We ran HISS on substitutional Mg on the Ga site near the a-SiO2/a-InGaZnO4 interface, model 2 (3.9 Å into the amorphous InGaZnO4 from interface 1) (remark: one site in one model; a metastable level in HSE06; involves a charge at which the stack's own anions bond to each other; the same calculation in HSE06 missed its lab check) and found that its E(+1/0) − E_V, with E_V of amorphous InGaZnO4 is 2.22 eV.

We ran TASK on near-interface N_O plus H in an a-Al2O3/a-InGaZnO4 stack (2.7 Å into the amorphous Al2O3 from interface 1) (remark: one site in one model; one charge is only metastable; the glass itself may hold the carrier; the passivant doesn't stay bonded at the defect; includes a wider rearrangement of the stack; an unsure charge correction; its depth differs with its charge; the same calculation in HSE06 missed its lab check) and found that its E(+6/+5) − E_V, with E_V of amorphous InGaZnO4 is 0.18 eV.